Calculated properties

Within DFT (PBEsol), the (100) Zr2MoN3 surface (C2/m, no. 12) (17.1-Å-thick slab) is found to have a work function of 3.74 eV.